Computed values

[DD-r2SCANH with spin-orbit coupling] ilmenite-type TlSbO3 (R-3): theoretical bandgap energy = 4.02 eV
[r²SCAN] Rh7Er3P4 (111) (C2/m): specific surface energy = 1.65 J m⁻²
[r²SCAN] AuCs3Si4 (Pmmn): volume = 35.5 Å³/atom
[HSE] BeCd3Se4 (I-42m): theoretical direct gap Eg^dir = 2.03 eV, theoretical fundamental gap including spin–orbit effects = 1.89 eV
[r²SCAN] L-Mg2NF: mass density = 3.11 g cm⁻³, E_hull (compound itself excluded from the hull) = 5 meV/atom, cohesive energy per atom = 4.30 eV per atom [measured: density = 3.07 g/cm³ (tetragonal, X-ray density, powder X-ray diffraction)]
[RPBE] La3IrPt (C2/m), (001) surface: DFT-RPBE adsorption energy E_ads of H = -0.52 eV, CH3 adsorption energy (RPBE) = 0.42 eV, RPBE adsorption energy of H relative to that of CH3 = -0.94 eV
[B3LYP] ZrIn8Si7O28 (Cm): mass density = 4.93 g cm⁻³, E_hull (compound itself excluded from the hull) = 35 meV/atom
[r²SCAN] Ni2SiO4 (Pnma): formation energy = -1.96 eV per atom [measured: formation enthalpy = -335.85 kcal/mol (298 K)]